Computed values

When an interstitial hydrogen atom in c-Si (charge +1, atom: Si with 1 H at 1.59 Å and 3 Si at 2.34 Å, 1.6 Å from the defect) is calculated with r²SCAN ΔSCF (remark: such values missed their lab check; one k-point can split like atoms by about 0.3 eV; the frozen core may make Si's shifts 10 to 20% too large; less sure, as charge may have moved towards the hole), the final-state (screening) part of the Si 2p shift (relative to the perfect crystal) is -0.04 eV.